Calculated properties

Within r2SCAN on HSE06 geometries, Mg on Ti's site next to a vacancy of O in rutile TiO2 (space group P42/mnm) (charge +1, spin 1/2, about C1 symmetry, nucleus: Ti with 6 O at 1.82 to 2.24 Å, 2.24 Å from the atom with the most spin) (remark: this charge is never the stable one) is found to have a ⁴⁷Ti quadrupolar coupling constant of -21.4 MHz and an atomic spin population (Voronoi partitioning) of -0.015 electrons.
F on O's site next to N on O's site in alpha-Al2O3 (space group R-3c) (charge -1, spin 1/2, about C1 symmetry) was studied in DD-PBE0 on HSE06 geometries (remark: this charge is never the stable one), where its spin population summed over all Al atoms equals 0.51 electrons, its spin population summed over all F atoms equals 0.15 electrons, its spin population summed over all N atoms equals 0.02 electrons and its spin population summed over all O atoms equals 0.32 electrons.
Within LAK ΔSCF on r2SCAN geometries, a Zn atom (neighbours O at 1.99, 1.99, 2.01 and 2.48 Å; H at 1.71 Å; nearest metal Ga at 2.82 Å; 1.71 Å from the defect) at interstitial H (charge -1; as H on metal; nearest metals Zn at 1.7 Å, Ga at 1.7 Å, Zn at 2.5 Å, Ga at 2.9 Å and Ga at 3.1 Å) in Ga-Zn-O in the amorphous phase (Ga:Zn at. ratio 5:1) (remark: not checked against measurements; a learned potential made the glass; usually not the lowest form at this charge; without the cell's charged background, about 0.2 eV higher per unit of positive charge) is found to have a Zn 2p binding energy relative to the average for zinc in the defect-free film of -0.23 eV.
Within HSE06, V_N + O near the Si$_{3}$N$_{4}$/Si(001) interface (z = 2.1 Å into amorphous Si$_{3}$N$_{4}$, with z = 0 at interface 1) (remark: one site in one model; includes a wider rearrangement of the stack; the defect moves or rebonds away from this site; not checked against measurements) is found to have a dissociation energy for release of a free O atom, defect charge q = -1 in both initial and final states of 9.46 eV and a binding energy E$_{b}$ with respect to a free O atom (E$_{F}$ at the Si CBM, E$_{b}$ > 0 if bound) of 9.23 eV.
the reaction Rh(EtCp)(cod)* + O* → Rh(cyclo[CCH2CH2CHCHCH2CH2CH])(EtCp)* + OH* on Rh(211) precovered with 7.9 O per nm² (1.78 nm² cell, cod: 1,5-cyclooctadiene) was studied in r2SCAN+rVV10//rev-vdW-DF2 (remark: the same calculation in rev-vdW-DF2 missed its lab check on clean surfaces' barriers; the layer rearranges into a higher form than its reference, and a lower one may exist; the barrier may be too high, as the path starts above the reactants' lowest state; the surface itself rearranges; the slab's lower magnetic state isn't used), where its transition-state energy relative to the separately adsorbed reactants equals 1.63 eV.
Ta-site Mg in amorphous Ir$_{45}$Ta$_{55}$ (sample mean, one value per site) was studied in r²SCAN (remark: a learned potential made the glass), where its q$_{Bader}$(Mg) equals 1.58 e, its V$_{Bader}$(Mg) equals 4.8 Å3, its magnetic moment of Mg equals 0 μ_B and its nearest-neighbor distance of Mg equals 2.59 Å.
Within transition-state theory with Eckart tunneling on CCSD(T)//ωB97X-D3(BJ), the gas-phase ligand exchange AlHCl2 + SiH4 → AlH2Cl + SiH3Cl (remark: not checked against measurements) is found to have a log₁₀[k$_{∞}$(100 °C)/(cm³ molec⁻¹ s⁻¹)] of -25.1, a log₁₀[k$_{∞}$(200 °C)/(cm³ molec⁻¹ s⁻¹)] of -22.6, a log₁₀[k$_{∞}$(300 °C)/(cm³ molec⁻¹ s⁻¹)] of -20.9 and a log₁₀[k$_{∞}$(400 °C)/(cm³ molec⁻¹ s⁻¹)] of -19.6.
Within CCSD(T)//ωB97X-D3(BJ), the abstraction reaction Sn(CH$_{3}$)$_{4}$ + O → Sn(CH$_{2}$)(CH$_{3}$)$_{3}$ + OH in the gas phase is found to have a ΔH of reaction at 298 K of 2.6 kJ mol⁻¹.
antipolar orthorhombic Pbca HfO$_{2}$ with an indium cation fraction of 6.25% and a compensating oxygen-vacancy concentration of 1.56% of O sites (on a (001) polar-phase template at +2% epitaxial strain, in its own energetically favored orientation, one Hf$_{30}$In$_{2}$O$_{63}$ quasirandom configuration) was studied in HSE06 on r2SCAN+rVV10 geometries (remark: not checked against measurements), where its computed E$_{g}$ (counting any defect levels) equals 5.2 eV.
a single Ta adatom on W(100) was studied in r2SCAN+rVV10 (remark: the slab's magnetism may be an artefact), where its shortest adatom–W bond length at the saddle point of the hop with the lowest activation energy equals 2.37 Å, its perpendicular height at the transition state for the most favourable hop, referenced to the clean surface's highest atom equals 1.14 Å, its q$_{Bader}$ at the saddle point of the easiest hop equals 0.26 e and its absolute value of the Hirshfeld-projected spin moment on the adatom, easiest-hop TS equals 0.09 μ_B.
An In atom (bonded to 6 O; 3.30 Å from the defect) at an O vacancy with one H 2.9 Å away (charge -1; as H on metal; the missing O was bonded to 2 In, 1 Ga and 1 Zn; the metals nearest to the vacant site are Ga at 1.4 Å, In at 2.0 Å, In at 2.2 Å, Zn at 2.4 Å and Ga at 3.2 Å) in amorphous In-Ga-Zn oxide (In:Ga:Zn = 3:1:1) was studied in r²SCAN (remark: such values missed their lab check, which had only other elements; a learned potential made the glass; the structure isn't a minimum in HSE06; it may ionize in a larger cell; metals trap two of the electrons, and in HSE06 such forms are almost never as stable as charge +1), where its C_Q(¹¹⁵In) equals -187 MHz and its η$_{Q}$ equals 0.60.
Fe on Ga's site at the Ga core of the Lomer edge dislocation in GaAs (space group F$\bar{4}$3m) (Burgers vector 1/2⟨110⟩, line along ⟨110⟩, glide plane (001), core structure: 5/7 ring, one defect per 16.0 Å of line) was studied in r²SCAN (remark: not checked against measurements; includes the potential of a charged line, which depends on the cell; the crystal between the cell's cores is strongly sheared), where its charge transition level ε(+1/0) at the dislocation core, relative to the bulk VBM equals 0.29 eV.